DFT results

[RPBE//rev-vdW-DF2] the reaction RuCp2* → Ru(Cp)* + (Cp)* on Ru(0001) precovered with 10.1 O per nm², 1.59 nm² cell (remark: includes a transfer of charge that depends on the cell, and is probably overstated; DFT didn't follow the whole path): transition-state energy relative to the adsorbed reactant = 2.86 eV
[rev-vdW-DF2] surface reaction acac(ads) → CH3CCHC(CH3)O(ads) + O(ads) on Mo(110), acac: acetylacetonate (remark: this method missed its lab check): transition-state energy relative to the adsorbed reactant = 0.35 eV